Computed values

an O vacancy near the interface of SiO2 on Si3N4, 4.1 Å into the amorphous SiO2 from interface 2, at a site bonded to 2 Si / HISS (remark: one site in one model; includes a wider rearrangement of the stack; not converged with the cell's size; the same calculation in HSE06 missed its lab check) / trap energy ET − EV for the -1/-2 transition, with respect to the a-Si₃N₄ valence band 2.94 eV